Computed values

r2SCAN predicts that orthorhombic Ti3Zn2Ga in Cmmm has a maximum local moment m_max of 0.82 μB, a magnetic polarization J of 0.00 T, a magnitude of the spin polarization at the Fermi level of 0.00 % and a magnetic energy difference ΔE = E_other − E_FM (lowest-energy other order) of -9 meV per magnetic atom.
Boltzmann equation in r²SCAN+U predicts that tetragonal strontium nickel molybdate has an off-diagonal share of the phonon thermal conductivity at room temperature in an r2SCAN+U BTE calculation of 16.54 % and a r2SCAN+U BTE mode-averaged phonon linewidth normalized by frequency at room temperature of 3.50 %.
rev-vdW-DF2 predicts that rhombohedral Ba2CuGa in R3m has a heat of formation of -0.25 eV/atom.
optB86b-vdW gives rhombohedral LiSbO3 (lithium antimonate) in R-3 a heat of formation of -1.77 eV/atom.
optB86b-vdW predicts that orthorhombic ZrAu in Cmcm has a ρ of 11.93 g/cm^3, a decomposition energy ΔE_d (compound minus competing phases) of 57 meV atom⁻¹ and a D(E_F) of 1.17 per eV per atom.
r²SCAN+U predicts that monoclinic Ca2MnSbO6 in P2_1/m has a bulk modulus B of 152 GPa.
r2SCAN gives tetragonal SmAu2Si2 in I4/mmm a cell volume per atom of 18.7 Å3/atom.
r²SCAN+rVV10 gives orthorhombic Sc3SbTe2(010) surface in Immm an electron work function of 3.46 eV.